DFT (PBE) run on HfTaCN (No. 160), at the lattice parameters of HfZrCN finished: density of states within about 0.2 eV of the Fermi energy = 0.324 states/eV per atom, ⟨vF⟩ = 6.981 10⁵ m/s